Simulation summary

Calculations on an Ir<sub>Si</sub> center in 4H-SiC (4H polytype, charge -1, spin 1, on the hexagonal site of Si, about Cs symmetry, nucleus: Si with 4 C at 1.84 to 1.89 Å, 3.12 Å from the atom with the most spin) with DD-PBE0 on HSE06 geometries (remark: the ground state is unsure; the isotropic part lacks core polarization) yield a ²⁹Si isotropic hyperfine coupling constant of -11.9 MHz and a silicon-29 dipolar hyperfine coupling constant (A∥ − A<sub>iso</sub>)/2 of -0.82 MHz.